Simulation summary

Mg4SSe2Te (space group No. 21) by DFT (PBEsol) → heat of formation -1.2 eV per atom
BaTi2O5 (space group Pnma), +1.5% biaxial strain in the (100) plane, other dimensions held by DFT (r2SCAN) → hole effective mass (harmonic mean over directions) 7.842 m_e, E_strained − E_unstrained 5.163 meV per atom, ⟨σ∥⟩ (tension positive) 4.320 GPa
Bi2S2Te (space group I4/mmm) by DFT (r2SCAN) → heat of formation -0.2 eV per atom
ruthenium cobalt silicide Ru2CoSi (space group No. 216) by MACE-MPA-0 (machine-learned potential) → heat of formation 0.0 eV per atom